Within r²SCAN, La2TiIr4Ge3 (P-4m2, no. 115) is found to have a magnitude of CQ(Ti) of 9.58 MHz and a highest Ti NQR frequency of 2.05 MHz.
Zr2MnRu5B2 (P4/mbm, no. 127) was studied in r²SCAN, where its magnitude of CQ(Mn) equals 2.94 MHz, its highest Mn NQR frequency equals 0.882 MHz, its principal component of the electric field gradient at the boron site equals 0.13 ×10²¹ V/m², its B-site field-gradient asymmetry parameter equals 0.19, its magnitude of CQ(B) equals 0.123 MHz and its highest B NQR frequency equals 0.062 MHz.
KBiF6 (P42/mcm, no. 132) was studied in r²SCAN, where its magnitude of CQ(Bi) equals 46.8 MHz and its highest Bi NQR frequency equals 7.80 MHz.
In2HfI2Cl4 (C2/m, no. 12) was studied in r2SCAN+rVV10, where its magnitude of CQ(Hf) equals 1599 MHz, its highest Hf NQR frequency equals 343 MHz, its principal component of the electric field gradient at the iodine site equals 26.7 ×10²¹ V/m², its I-site field-gradient asymmetry parameter equals 0.83, its magnitude of CQ(I) equals 444 MHz and its highest I NQR frequency equals 121 MHz.